trigonal W₂TiSi₂C₅ (P3m1) | MS1 (remark: doubtful: it includes the strain energy of another functional's geometry) | formation energy per atom 0.32 eV atom⁻¹
InGa2Sb3As6 (P3m1) | hybrid DFT (HSE06) (remark: doubtful: it includes the strain energy of another functional's geometry) | formation energy per atom -0.06 eV atom⁻¹